Q: What does r2SCAN on HSE06 geometries give for In on Ga's site next to a vacancy of N in wurtzite GaN (P63mc) (charge +2, spin 1/2, about Cs symmetry, nucleus: Ga with 3 N at 1.88 Å, 3.38 Å from the atom with the most spin)?
A: The ⁶⁹Ga nuclear quadrupole coupling eQV_zz/h is 94.6 MHz and the Voronoi spin population of the atom is 0.076 electrons.